First-principles data

orthorhombic AlMg5Ca6(100) surface (space group Immm, No. 71), 8.2 Å thick; HSE06; work function 3.17 eV
hexagonal Sn2RuLa6(10-10) surface (space group P-62m, No. 189), 21.8 Å thick; vdW-DF2; work function 2.95 eV